With DFT-HSE06, we obtain for O3-lithium iron(III) oxide a decrease in HSE06 Eg on switching to the FM configuration of 0.18 eV and a HSE06 band gap in the ferromagnetic state of 2.61 eV.

With DFT-HSE06, we obtain for MnIBr in P3m1 a decrease in HSE06 Eg on switching to the FM configuration of 0.61 eV and a HSE06 band gap in the ferromagnetic state of 3.17 eV.

Calculations on Cs2MnF5 in P4/mmm with DFT-HSE06 yield a decrease in HSE06 Eg on switching to the FM configuration of 0.91 eV and a HSE06 band gap in the ferromagnetic state of 3.25 eV.

Calculations on ilmenite-type MnSnO3 in R-3 with DFT-HSE06 yield a decrease in HSE06 Eg on switching to the FM configuration of 0.27 eV and a HSE06 band gap in the ferromagnetic state of 2.18 eV.

With DFT-HSE06, we obtain for Cs2MnCl4 (cesium tetrachloromanganate(II)) in I4/mmm a decrease in HSE06 Eg on switching to the FM configuration of 0.92 eV and a HSE06 band gap in the ferromagnetic state of 4.43 eV.

Calculations on CdNiF5 in C2/c with DFT-HSE06 yield a decrease in HSE06 Eg on switching to the FM configuration of 0.80 eV and a HSE06 band gap in the ferromagnetic state of 2.11 eV.

With DFT-HSE06, we obtain for MnSbS2Br in C2/m a decrease in HSE06 Eg on switching to the FM configuration of 0.33 eV and a HSE06 band gap in the ferromagnetic state of 1.93 eV.

With DFT-HSE06, we obtain for MnAl2Te4 in I-42m a decrease in HSE06 Eg on switching to the FM configuration of 0.54 eV and a HSE06 band gap in the ferromagnetic state of 1.44 eV.

Calculations on Cs2LiFeF6 in P-3m1 with DFT-HSE06 yield a decrease in HSE06 Eg on switching to the FM configuration of 0.07 eV and a HSE06 band gap in the ferromagnetic state of 5.17 eV.

With DFT-HSE06, we obtain for thortveitite-type manganese(II) pyrophosphate a decrease in HSE06 Eg on switching to the FM configuration of 0.73 eV and a HSE06 band gap in the ferromagnetic state of 4.64 eV.

With DFT-HSE06, we obtain for defect chalcopyrite manganese thiogallate a decrease in HSE06 Eg on switching to the FM configuration of 0.35 eV and a HSE06 band gap in the ferromagnetic state of 3.17 eV.

Calculations on BiCrO3 (bismuth chromite) in R3c with DFT-HSE06 yield a decrease in HSE06 Eg on switching to the FM configuration of 0.35 eV and a HSE06 band gap in the ferromagnetic state of 3.10 eV.

With DFT-HSE06, we obtain for AgNiF3 in Cmcm a decrease in HSE06 Eg on switching to the FM configuration of 0.04 eV and a HSE06 band gap in the ferromagnetic state of 3.68 eV.

With DFT-HSE06, we obtain for MnSnF6 in R-3 a decrease in HSE06 Eg on switching to the FM configuration of 0.15 eV and a HSE06 band gap in the ferromagnetic state of 3.93 eV.

With DFT-HSE06, we obtain for SrCrF4 in I4/mcm a decrease in HSE06 Eg on switching to the FM configuration of 0.21 eV and a HSE06 band gap in the ferromagnetic state of 4.35 eV.

With DFT-HSE06, we obtain for Cr4Sb3AsO16 in Pmm2 a decrease in HSE06 Eg on switching to the FM configuration of 0.25 eV and a HSE06 band gap in the ferromagnetic state of 2.32 eV.

With DFT-HSE06, we obtain for Mg5Fe6O11 in C2 a decrease in HSE06 Eg on switching to the FM configuration of 0.45 eV and a HSE06 band gap in the ferromagnetic state of 2.18 eV.

Calculations on HgAlCrS4 in Imma with DFT-HSE06 yield a decrease in HSE06 Eg on switching to the FM configuration of 0.47 eV and a HSE06 band gap in the ferromagnetic state of 1.57 eV.